According to r2SCAN+rVV10, Rb4Sm3NpS8 [R-3m] has a net moment without 4f moments of 4 μB per formula unit and a magnetisation without 4f moments of 0.10 T.
According to r²SCAN, filled skutterudite ThOs4As12 has a mean Bader charge (Th) of 2.01 e, a mean Bader charge (Os) of -0.15 e and a mean Bader charge (As) of -0.12 e.